{"compound": "MnY₃C₃", "space_group": "Cmcm", "method": "DFT (r2SCAN)", "cell volume per atom [Å³ per atom]": 16}
{"compound": "InCu₂Sc₈", "space_group": "C2/m", "method": "DFT (r2SCAN)", "cell volume per atom [Å³ per atom]": 22}
{"compound": "Al₄Co₂Fe", "space_group": "I4/mmm", "method": "DFT (r2SCAN)", "cell volume per atom [Å³ per atom]": 13}
{"compound": "CrMg₃₀BaO₃₂", "space_group": "P4/mmm", "method": "r2SCAN+U", "cell volume per atom [Å³ per atom]": 10}